First-principles data

Task: estimate the HSE06 result for a substitutional Be impurity at the Al site next to a substitutional Mg impurity at the Al site in 2H-AlN (charge 0, spin 1, about C1 symmetry, nucleus: Al with 4 N at 1.87 to 1.90 Å, 1.88 Å from the atom with the most spin).
Answer: ²⁷Al CQ 4.73 MHz, electric field gradient asymmetry parameter 0.28, N↑ − N↓ in the atom's Voronoi cell -0.002 electrons, PAW-sphere s spin population of the atom -0.003 electrons, spin-up minus spin-down p occupation in the atom's PAW sphere -0.005 electrons and d-orbital spin population in the atom's PAW sphere 0.004 electrons

Q: What does DD-PBE0 on HSE06 geometries give for a substitutional Ca impurity at the Al site next to a vacancy on the Al sublattice in corundum (Al2O3) (charge -3, spin 1/2, about C1 symmetry, nucleus: Al with 6 O at 1.79 to 1.99 Å, 1.79 Å from the atom with the most spin)?
A: The ²⁷Al CQ is -6.66 MHz and the N↑ − N↓ in the atom's Voronoi cell is -0.002 electrons.